Simulation summary

With PET-OMat-S (machine-learned potential), we obtain for I substituting for Se in GeSe2 in I-42d (1 in 32) an energy of substitution of 0.46 eV.

With vdW-DF3-opt2, we obtain for Al2CaZn4 in I4/mmm an electronic density of states near the Fermi level (within about 0.2 eV) of 0.418 states/eV per atom.